Au₄Ba₂Ge₃Mg (space group C222), As substitutional on Ge (As_Ge) (5-fold site), on 1 of 9 sublattice sites by optB88-vdW (remark: doubtful: it includes the strain energy of another functional's geometry) → substitutional energy -0.27 eV